Computed values

According to HSE06, Ca2Au2PSb in P3m1 (remark: without LO-TO splitting) has a highest-frequency Γ mode without LO–TO splitting of 218 cm^-1.
According to PET-MAD-S 1.6 (machine-learned potential), Re₃Si₄ in #139 (at 16 GPa) (remark: without LO-TO splitting) has a highest-frequency Γ mode without LO–TO splitting of 462 cm^-1.
At the r2SCAN level, HfMoSn in I4/mmm (on the lattice of HfNbSn) (remark: without LO-TO splitting) shows a highest-frequency Γ mode without LO–TO splitting of 213 cm^-1.
At the MACE-MPA-0 (machine-learned potential) level, KCd₂BO₃BrCl in #146 (on the lattice of RbCd2BO3BrCl) (remark: without LO-TO splitting) shows a highest-frequency Γ mode without LO–TO splitting of 1176 cm^-1.
According to PBEsol, Cs3SO4F in P-43m (remark: without LO-TO splitting) has a highest-frequency Γ mode without LO–TO splitting of 1035 cm^-1.
According to PBEsol, Hg₃Te₂Cl₂ in #199 (remark: without LO-TO splitting) has a highest-frequency Γ mode without LO–TO splitting of 182 cm^-1.
At the PBEsol level, Ir2CuAl in Fm-3m (remark: without LO-TO splitting) shows a highest-frequency Γ mode without LO–TO splitting of 327 cm^-1.
At the PET-OMAD-S (machine-learned potential) level, LaAlO₃ in #74 (remark: without LO-TO splitting) shows a highest-frequency Γ mode without LO–TO splitting of 732 cm^-1.